Simulation summary

| Compound | Symmetry | Case | Method | Remark | Result |
|---|---|---|---|---|---|
| CuAu-ordered AlGaN2 | P-4m2 | - | LDA | - | second-order elastic constant C33 290.2 GPa; second-order elastic constant C44 170.2 GPa |
| CaZrPd2Pb | Cmmm | at 3 GPa | PBEsol | - | volume 20 A^3/atom |
| fcc Ca | Fm-3m | at 2 GPa | r²SCAN | - | near-Fermi-level density of states (DOS, window half-width ≈ 0.2 eV) 1.100 states/eV per atom |
| rhombohedral In3GaSe6 | No. 146 | - | SCAN | doubtful | near-Fermi-level density of states (DOS, window half-width ≈ 0.2 eV) 0.021 states/eV per atom |